First-principles data

r2SCAN+rVV10 gives Ca(SCN)₂·4H₂O (P3₂21) an elastic tensor component C11 of 36.5 GPa, an elastic tensor component C12 of 23.1 GPa, an elastic tensor component C13 of 16.4 GPa, an elastic tensor component C33 of 35.7 GPa, an elastic tensor component C44 of 14.1 GPa and an elastic tensor component C14 of -0.6 GPa.
r2SCAN meta-GGA gives Gd₃AlCrS₇ (P1) a bulk modulus B_0 of 64 GPa.
r2SCAN+rVV10 shifted to the HSE06 gap predicts that HgIn₂NpBr₆ (R3) has a RI at 589 nm (polarization ⊥ c) of 2.07 and a refractive index at 589 nm for light polarized along c of 2.04.
r2SCAN meta-GGA predicts that La₂GaAl₂ (C2/m) has an optical reflectivity R at 450 nm of 53 %, an optical reflectivity R at 550 nm of 51 %, an optical reflectivity R at 633 nm of 51 % and an optical reflectivity R at 650 nm of 51 %.
r2SCAN meta-GGA gives MnFeCo2 (P4/mmm) a nearest-neighbour Fe–Co distance of 2.46 angstrom and a nearest-neighbour Mn–Co distance of 2.46 angstrom.
r2SCAN meta-GGA predicts that Ba₂Zn₄In₃Ga (P4̄m2) has a V_zz(Ba) of 3.45 ×10²¹ V/m², a η of the EFG at Ba of 0.16, a Ba NQCC (absolute value) of 19.7 MHz, a highest pure quadrupole resonance frequency of barium of 9.88 MHz, a V_zz(Ga) of -4.83 ×10²¹ V/m² and a η of the EFG at Ga of 0.00.
r2SCAN+U+rVV10 gives Na₃Tl₃VBr₈ (R3̄m) a valence band effective density of states N_v at 300 K of 4.7e+20 cm^-3, a spacing between the uppermost valence band and the next one of like spin of 0.00 eV and an absolute energy difference between the majority- and minority-spin VBMs of 0.73 eV.
r2SCAN meta-GGA predicts that Co₃Pd (I4/mmm) has a CIE 1976 lightness of 84, a CIELAB a* of 3, a b* value of -1 and a CIELAB chroma C* of 3.